Simulation summary

Sr3C (Cmme, #67), external pressure of 2 GPa; PBEsol; DOS within ~0.2 eV of EF 1.074 states/eV per atom
PtReS4 (C2/m, #12); rev-vdW-DF2; DOS within ~0.2 eV of EF 0.523 states/eV per atom; G_VRH 35.86 GPa; Young's modulus (Voigt–Reuss–Hill average) 89.16 GPa; Hill-averaged Poisson ratio 0.243
KHCl2 (R-3m, #166); BEEF-vdW; CBM effective mass 0.54 m_e
AuAlGeSe4 (I-4, #82); PBEsol; calculated minimum direct energy gap 0.814 eV
CaMg2Hg3O6 (C2/m, #12); r2SCAN; volume per atom 14.5 Å^3/atom
MgCd2Zn2O5 (C2221); optB88-vdW; calculated electronic band gap 0.69 eV
BaBiSbO6 (P312); SevenNet-0 (machine-learned potential); formation energy -1.68 eV atom⁻¹
Mg4Ta2Ni3Pd3 (P4/mmm, #123); PBEsol+DMFT; long-time d-shell moment in the paramagnet (maximum over sites) 0.075 μ_B; maximum equal-time d-shell moment 0.990 μ_B; ratio of the quasiparticle effective mass to the band mass 1.113